DFT results

## C22Br14 [C2/m]
rVV10 results
remark: doubtful
hole effective mass mh* harmonically averaged over directions: 2.973 mₑ

## Cd6S5Se [P31m]
EV93 results
hole effective mass mh* harmonically averaged over directions: 0.470 mₑ

## Al2GaPAs2 [Imm2], +2.25% shear strain between [100] and [001]
rev-vdW-DF2 results
hole effective mass mh* harmonically averaged over directions: 0.221 mₑ
energy difference ΔE with respect to the unstrained lattice: 1.931 meV per atom
τ_shear: 1.224 GPa

## C4H4BI3N2 [P-1]
r2SCAN+D3(BJ) results
remark: doubtful
hole effective mass mh* harmonically averaged over directions: 1.631 mₑ

## BePb3S4 [I-42m]
DFT (PBEsol) results
remark: doubtful: the gap is so narrow that the bands may be inverted
hole effective mass mh* harmonically averaged over directions: 0.461 mₑ

## Ta2SrK2O7 [I4/mmm], -3% [110] uniaxial strain
DFT (PBEsol) results
hole effective mass mh* harmonically averaged over directions: 1.919 mₑ
energy difference ΔE with respect to the unstrained lattice: 8.554 meV per atom
uniaxial normal stress (compression negative): -6.400 GPa

## Ta2ZnO6 [P42/mnm]
DFT (PBEsol) results
hole effective mass mh* harmonically averaged over directions: 1.885 mₑ
shear modulus (VRH average): 84.71 GPa
VRH Young's modulus: 222.8 GPa
stiffness matrix element C11: 252.1 GPa
stiffness matrix element C12: 168.8 GPa

## C16H14IN3S2 [P1], 6 GPa
r2SCAN+D3(BJ) results
remark: doubtful
hole effective mass mh* harmonically averaged over directions: 5.572 mₑ

## Se [C2/c]
r2SCAN+D3(BJ) results
hole effective mass mh* harmonically averaged over directions: 1.484 mₑ
experiment: Se (trigonal, P3121): hole mass 1.4 m_e (density-of-states)

## CH3Br [P21/c], fixed CH3Cl cell
SOGGA11 results
hole effective mass mh* harmonically averaged over directions: 3.242 mₑ

## BiInSb2S3Te3 [Cm], Cm ordering, 100% unlike pairs
r2SCAN+D3(BJ) results
hole effective mass mh* harmonically averaged over directions: 0.326 mₑ
median optical transition energy E_med: 2.435 eV
energy relative to the Pm ordering: -6.287 meV per atom

## C4H12Cl2CoN20 [P4nc], at 16 GPa
r2SCAN+rVV10 results
remark: doubtful
hole effective mass mh* harmonically averaged over directions: 0.984 mₑ

## VKCl6 [F-43m]
AM05 results
remark: doubtful
hole effective mass mh* harmonically averaged over directions: 1.945 mₑ

## ordered In0.25Al0.5Ga0.25P0.75Sb0.25 [Imm2]
DFT (r2SCAN) results
hole effective mass mh* harmonically averaged over directions: 0.238 mₑ
energy relative to the Pm ordering: -1.686 meV per atom

## C16H6Cl2N4 [P21/c]
mBEEF results
remark: doubtful
hole effective mass mh* harmonically averaged over directions: 3.541 mₑ

## Al2GaB2As5 [R3m]
DFT (PBEsol) results
hole effective mass mh* harmonically averaged over directions: 0.166 mₑ

## PbMgAsO4F [C2/c]
DFT (PBEsol) results
hole effective mass mh* harmonically averaged over directions: 1.780 mₑ

## ordered Si0.5Sn0.5 [I-4], -1.6% isotropic strain within the (001) plane
BEEF-vdW results
hole effective mass mh* harmonically averaged over directions: 0.081 mₑ
energy difference ΔE with respect to the unstrained lattice: 4.521 meV per atom
mean biaxial stress (tension positive): -1.653 GPa

## Mn2Ag2NiO6 [R3]
DFT (r2SCAN) results
remark: doubtful
hole effective mass mh* harmonically averaged over directions: 5.172 mₑ

## ScB6As7 [R3]
GFN1-xTB (tight binding) results
hole effective mass mh* harmonically averaged over directions: 0.330 mₑ
shear modulus (VRH average): 62.82 GPa
VRH Young's modulus: 165.1 GPa
stiffness matrix element C11: 222.1 GPa
stiffness matrix element C12: 85.32 GPa

## AgAlTe2 [Pna21]
DFT (PBEsol) results
hole effective mass mh* harmonically averaged over directions: 0.280 mₑ
shear modulus (VRH average): 17.16 GPa
VRH Young's modulus: 46.14 GPa
Voigt-Reuss-Hill Poisson ratio ν_VRH: 0.344
polycrystalline longitudinal sound velocity: 3.653 km s⁻¹

## HfTi2SiC4 [P3m1]
DFT (PBEsol) results
hole effective mass mh* harmonically averaged over directions: 1.141 mₑ

## CH3Cl [P21/c], at 2 GPa
r2SCAN+D3(BJ) results
remark: doubtful
hole effective mass mh* harmonically averaged over directions: 2.311 mₑ

## C6H6BrN [P21/m], at 1.5 GPa
DFT (LDA) results
remark: doubtful
hole effective mass mh* harmonically averaged over directions: 3.649 mₑ